DFT results

We ran PET-OMat-S (machine-learned potential) on InGaSTe2 in Cc (-1% biaxial strain in the (001) plane) and found that its cell volume per atom is 32.4 Å³/atom.